formula  system  method  remark  result
the reaction Al(CH3)2ClI* + TiI3* → Ti(CH3)I3* + Al(CH3)ClI* on Al-terminated γ-TiAl(110)  -  harmonic transition-state theory on r2SCAN+rVV10//rev-vdW-DF2  the same calculation in rev-vdW-DF2 missed its lab check on barriers; the saddle is only one stage's, and another may be higher; the barrier may be too low, as DFT didn't follow the whole path; DFT didn't follow the whole path; the slab's lower magnetic state isn't used  log10 of the forward rate constant in site⁻¹ s⁻¹ at 200 °C and unit coverages 2.8; log10 of the forward rate constant in site⁻¹ s⁻¹ at 300 °C and unit coverages 4.4; log10 of the forward rate constant in site⁻¹ s⁻¹ at 400 °C and unit coverages 5.5; common logarithm of the rate constant of the back reaction in s⁻¹ per site, at 300 °C and unit coverages 1.1
a-In-Ga-O (cation ratio In:Ga = 2:1)  108 O atoms, defect-free, quenched sample 2  r2SCAN  such values missed their lab check; a learned potential made the glass  mean absolute ¹⁷O NQCC (C_Q) over all O nuclei 3.39 MHz; mean abs(C_Q) of ¹⁷O (45 sites, O–metal CN = 3) 4.65 MHz; mean abs(C_Q) of ¹⁷O (61 sites, O–metal CN = 4) 2.52 MHz
[Ga(NCS)(H2O)5]²⁺ dissolved in water  octahedral, singlet, ligand bound by 1 N; ligand, in any protonation state: thiocyanate  B3LYP-D4/C-PCM with no outer waters  -  O–H bond length for the most positively charged H 0.974 Å; zero-point energy correction 359.9 kJ mol⁻¹; co-ordination number of the gallium centre 6
otherwise clean germanium (001)-(2×1) surface  reaction H* + Cl* → HCl(g) (recombinative desorption) at the two atoms of one dimer (Ge-H and Sn-Cl), 2.56 nm² cell  transition-state theory on RPBE//r2SCAN+rVV10  r2SCAN+rVV10 missed its lab check on barriers; the products lie above the transition state; the reference surface relaxed to a lower form  log₁₀ of the first-order rate constant for barrier crossing at 300 °C, in s⁻¹ 1.2; log₁₀ of the first-order rate constant for barrier crossing at 400 °C, in s⁻¹ 2.9; log₁₀ of the first-order rate constant for barrier crossing at 500 °C, in s⁻¹ 4.3
TiN(100) (clean surface)  1,3-diisopropylimidazol-2-ylidene adsorbed, 1.16 nm² cell  r2SCAN+rVV10  crowded by its periodic images  minimum C(molecule)–Ti(surface) distance 2.41 Å; net Bader charge on the adsorbed molecule -0.06 e
bond scission of adsorbed MoOF4 that gives MoOF3* and F* on molybdenum (111)  -  harmonic transition-state theory on r2SCAN+rVV10//rev-vdW-DF2  the same calculation in rev-vdW-DF2 missed its lab check on barriers; it probably has a faster way to split  log10 of the forward rate constant in s⁻¹ at 200 °C 12.6; log10 of the forward rate constant in s⁻¹ at 300 °C 12.6; log10 of the forward rate constant in s⁻¹ at 400 °C 12.7; common logarithm of the rate constant of the back reaction in s⁻¹ per site, at 300 °C and unit coverages 1.9; log10 of the reaction probability per gas-surface collision at 300 °C 0.0
O-site F dopant in amorphous InGaZnO (In/Ga/Zn = 3/1/1)  at an O site originally bonded to Ga at 1.85 Å, Ga at 1.95 Å, In at 2.16 Å, Fermi level at the conduction band minimum, against ½F2 and ½O2  HSE06 (relaxed in HSE06)  a learned potential made the glass; not checked against measurements; one site in one model  charged-state formation energy (q = +1) -2.06 eV; charged-state formation energy (q = -1) 0.99 eV
O vacancy near the amorphous HfO2/amorphous In3GaZn2O8 interface  2.5 Å into the amorphous In3GaZn2O8 from interface 1, at a site bonded to 3 In + 1 Zn, Fermi level at the VBM of amorphous In3GaZn2O8, against O2 molecules  r2SCAN  one site in one model; a lower structure may be missing; not checked against measurements  ΔHf (q = +2) 0.85 eV
gas-phase dissociation B(tBu)Cl2 → BCl2 + tBu  -  ωB97M-V//ωB97X-D3(BJ)  not checked against measurements  BDE(0 K) 4.19 eV
gas-phase dissociative electron attachment e⁻ + HfI(NMe2)3 → Hf(NMe2)3 + I⁻  -  PBE0-D3(BJ)//ωB97X-D3(BJ)  not checked against measurements  thermochemical threshold at 0 K 1.29 eV
amorphous InGaZnO_x (In/Ga/Zn molar ratio 1/3/2)  O atom (neighbours Ga at 1.91 Å (which has 5 O), Zn at 1.94 Å (4 O), Zn at 2.07 Å (4 O), Zn at 2.22 Å (4 O); 3.93 Å from the defect) at an O vacancy (charge 0; the missing O was bonded to 3 In and 1 Ga; nearest metals Ga at 1.7 Å, In at 2.2 Å, In at 2.5 Å, In at 2.6 Å and Zn at 3.1 Å), 1 eV broadening, energy scale calibrated to ZnO's measured peak  r2SCAN with a full core hole  not checked against measurements; a learned potential made the glass  O K-edge XANES peak height (absolute cross section, peak 1 of 3) 1.55 Mb; O K-edge absorption cross section at the 2nd of 3 peaks 0.45 Mb; oxygen K-edge X-ray absorption cross section at peak 3 of 3 0.45 Mb
gas-phase dissociation WO2(OMe) → WO2 + OCH3  -  ωB97M-V//ωB97X-D3(BJ)  not checked against measurements; spin-contaminated  BDE(0 K) 4.85 eV